Simulation summary

Q: What does r2SCAN give for neutral interstitial calcium (Ca_i) in tetragonal Ca4Sb2S (I-42d, No. 122) (28-atom supercell) (remark: doubtful: the moment doesn't fit the electron count, so bands are partly filled on this k-mesh)?
A: The net spin moment of the cell is 0.807 μB and the largest spin moment on one atom is 0.173 μB.

Task: estimate the HSE12 result for the (100) surface of V7Ru (I4/mmm) (8.4 Å film) (remark: doubtful: it includes the strain energy of another functional's geometry).
Answer: surface energy 2.96 J/m2

Task: estimate the HSE12s result for the (110) surface of MgSc5Pt4 (P4/mmm) (9.4 Å film) (remark: doubtful).
Answer: density of states within about 0.2 eV of the Fermi level 0.512 states/eV per atom

Task: estimate the r²SCAN+D3(BJ) result for HfSnS3Te (Cm).
Answer: density of states within about 0.4 eV of the Fermi level 0.075 states/eV per atom

Q: What does MEAM (force field) give for monoclinic Mn2FeCo intermetallic (Cm, No. 8)?
A: The volume is 11.7 Å³/atom.

Task: estimate the r²SCAN+rVV10 result for PdCrO4 (Cmmm).
Answer: density of states within about 0.2 eV of the Fermi level 0.390 states/eV per atom, spin polarisation near the Fermi level 94.12 % and largest spin moment on one atom 2.134 μB

Task: estimate the HSEsol result for Cd substituting for In (site 2 of 4) in In4N3P (P3m1) (1 in 16).
Answer: density of states within about 0.4 eV of the Fermi level 0.064 states/eV per atom

Q: What does MS-PBEl give for trigonal PtNiCuAl3 intermetallic (P3m1, No. 156)?
A: The density of states within about 0.4 eV of the Fermi level is 0.267 states/eV per atom.

Q: What does HSE06 give for the (0001) surface of TaNb2Co9 (R-3m) (18.5 Å film)?
A: The calculated band gap is 0.00 eV.

Task: estimate the r2SCAN result for the (010) surface of AuTe2Cl (Cm) (8.0 Å film).
Answer: surface energy 0.25 J/m2

Q: What does rVV10 give for the (10-10) surface plane of hexagonal dimagnesium germanide (Mg2Ge) (P-62m, No. 189) (slab thickness = 12.3 Å)?
A: The density of states within about 0.2 eV of the Fermi level is 0.265 states/eV per atom.

Task: estimate the r2SCAN result for a neutral yttrium-site vacancy (V_Y) (site 1 of 2) in rhombohedral strontium yttrium selenide (SrY4Se5) (R-3m, No. 166) (vs. pure elements, 30 atoms/cell).
Answer: formation energy 0.64 eV

Task: estimate the optPBE-vdW result for the (010) surface of GeSi3C3Sn (Amm2) (10.3 Å film) (remark: doubtful: it includes the strain energy of another functional's geometry).
Answer: surface energy 1.42 J/m2

Task: estimate the r2SCAN result for ZnNbF6 (Immm).
Answer: calculated band gap 0.00 eV

Task: estimate the r²SCAN+SOC result for arsenic replacing tin (As_Sn) in cubic Nb6MoSn intermetallic (Pm-3, No. 200) (1-in-4 replacement).
Answer: density of states within about 0.4 eV of the Fermi level 0.699 states/eV per atom

Q: What does HLE17 give for tetragonal vanadium(IV) oxide (VO2) (I4_1/amd, No. 141)?
A: The net magnetic moment is 0.33 μB/atom.